DFT results

According to r2SCAN, Ba7Bi8O24 (space group #82) has a ρ of 7.77 g/cc, a formation energy ΔEcp relative to the most competing phases of 7 meV atom⁻¹, a cohesive energy (E_coh) of 4.46 eV atom⁻¹ and a Fermi-level density of states of 0.12 per eV per atom.

At the r2SCAN level, Lu4C3 (space group #220) (temperature: 300) shows a lattice contribution to the c-axis thermal conductivity at 300 K from Boltzmann transport theory at the r2SCAN level of 5.25 W/(m·K).

According to r2SCAN, Mn3ScO6 (space group #2) has a cell volume per atom of 10.8 Å^3/atom.

At the r2SCAN+U level, TiV2O4 (space group #227) shows a net magnetic moment μ of 0.00 μ_B/atom.

According to r2SCAN, RaPt (space group #194) has a calculated bandgap energy of 0.00 eV.

At the r2SCAN level, the (11-20) surface of BaY2ReIrH12 (space group #160) shows an IP of 3.23 eV.

At the a photodiode's simulation (drift-diffusion, with HSE06's gap and carriers and r2SCAN's spectrum) level, Ge31Si (space group #217) (wavelength: 940, thickness: 600, diameter: 5, bias: 1.2, gap: HSE06, bands: hse06) shows a photodiode cut-off frequency of 154.94 GHz, a quantum efficiency at a wavelength of 940 nm of 78 %, a bandwidth-efficiency product of 120.98 GHz and a J_sat of 69779.5 A/cm².

According to r2SCAN, kotulskite (palladium monotelluride) has a proportion of the positive part of the thermal expansion coefficient α at 300 K cancelled by phonons with Grüneisen parameter γ < 0, from the r2SCAN functional of 0.00 % and a direction-averaged CLTE at 300 K (full QHA with r2SCAN) of 16.6 ppm/K.

According to HSE06, Ca2AgO3 (space group #2) has a calculated bandgap energy of 1.24 eV.

At the r2SCAN, quasi-harmonic to first order level, TiNiB (space group Cmcm) shows a mean linear thermal expansion coefficient at 300 K from r2SCAN of 8.1 ppm/K, a mean linear CTE (300–1000 K, r2SCAN) of 9.5 ppm/K, a thermodynamic Gruneisen parameter γth at T = 300 K from the r2SCAN meta-GGA of 1.66 and a r2SCAN thermal pressure coefficient at 300 K of 5.19 MPa/K.

According to ensemble Monte Carlo (on r2SCAN's valleys corrected by HSE06), MgIn4P4Te (space group #44) (bands: hse06, direction: fastest, kelvin: 300, field: 100, length: 50) has a peak drift velocity vp of electrons of 2.19 10⁷ cm/s, a field E at which electron vd reaches 90% of v_max of 12 kV/cm, an electron peak-velocity field of 17 kV/cm, a drop in electron drift velocity from its peak to its value at twice the peak field of 31 %, an electron drift velocity vd at E = 100 kV/cm of 0.91 10⁷ cm/s and an electron ⟨E⟩ at 100 kV/cm of 0.839 eV.

At the HSE06 level, BeAl2S4 (space group #227) shows a calculated smallest valence-to-conduction band separation at the same k-point of 3.21 eV.

According to Boltzmann equation in PET-MAD, on a structure that the potential relaxed and DFT didn't, Ru3Sn4Sb3 (space group Im-3m) (temperature: 300, grain: 50) has an isotropic average of the lattice thermal conductivity κl at 300 K from MLP-based BTE calculations of 3.20 W/(m·K), a κL along the highest-κL direction (BTE, MLIP, 300 K) of 3.20 W/(m·K), a lattice contribution to the thermal conductivity at 300 K, minimized over direction (Boltzmann equation, ML interatomic potential) of 3.20 W/(m·K), a max-to-min anisotropy ratio of the phonon thermal conductivity at 300 K from BTE calculations with a machine-learned force field of 1.00, an average lattice thermal conductivity without isotope scattering at 300 K from the Boltzmann transport equation with a machine-learned interatomic potential of 3.22 W/(m·K) and an average phonon linewidth-to-frequency ratio at 300 K from the Boltzmann transport equation with a machine-learned interatomic potential of 2.16 %.

At the r2SCAN level, the (10-1) surface of HfTiO4 (space group P21) shows a surface energy per unit area of 1.24 J m⁻².

At the r2SCAN+rVV10 level, AgGaHfS4 (space group #74) shows a ρ of 5.56 g/cc, a formation energy ΔEcp relative to the most competing phases of 154 meV atom⁻¹, a cohesive energy (E_coh) of 4.57 eV atom⁻¹ and a Fermi-level density of states of 0.13 per eV per atom.

At the r2SCAN+rVV10 level, CsGe2I5 (space group C2/m) shows a lowest optical phonon frequency of 25 1/cm, a max. Gamma-point phonon frequency (incl. LO/TO splitting) of 195 1/cm and a frequency of Cs vibrating in phase with its periodic images of 38 1/cm.